Computed values

## MnPdSeS3 in Cm, +1.6% uniaxial strain along [010], other dimensions held
M06-SX results
magnetic moment: 0.50 μB per atom

## RuRhCo6 intermetallic in Pmm2, no. 25
BEEF-vdW results
magnetic moment: 1.16 μB per atom

## Co3Pt4Cu5 in P3m1, +0.75% uniaxial strain along [11-20]
HSE results
magnetic moment: 0.56 μB per atom

## lanthanum iridium oxide (La6IrO12) in R-3, no. 148, biaxial ε_∥ = +1%, (0001) plane
GGA-PBEsol results
magnetic moment: 0.16 μB per atom

## Fe2Co2Pd3 intermetallic in R3m, no. 160, biaxial ε_∥ = +2.4%, (0001) plane
r²SCAN results
magnetic moment: 1.55 μB per atom

## bismuth ferrite in R-3c, no. 167
rSCAN results
magnetic moment: 1.00 μB per atom
measured: BiFeO3 (perovskite): saturation moment per atom = 0.01 μB (in a saturating field, 5 K, weak ferromagnetism of canted antiferromagnet, epitaxial film, SQUID magnetometry)

## titanium tungsten cobalt silicide (TiWCo2Si4) in P2/m, no. 10
mBEEF results
magnetic moment: 0.15 μB per atom

## CoAu2PdIn intermetallic in P3m1, no. 156
GGA-PBEsol results
magnetic moment: 0.29 μB per atom